When an MFM capacitor at V = 0 (film: Pca21 Hf0.5Zr0.5O2 (111), both electrodes: Ru (0001)) (6 cation planes thick, ordered alloy, hcp Ru strained to fit the film, abrupt single-domain model, polarization counted from cubic fluorite, polarized from bottom to top, with one added O atom just above cation plane 5 from the bottom (by its place in the cubic fluorite), one per 45 Å², neutral cell) is calculated with PBEsol on r2SCAN+rVV10 geometries (remark: not checked against measurements), the formation energy of the added O (relative to O2 at 0 K, uncorrected) is 1.14 eV.